DFT results

tetragonal ZrNbN$_{2}$ [P4/mmm, no. 123] | PET-OMat-S (machine-learned potential) | formation energy from the elements: -1.36 eV atom⁻¹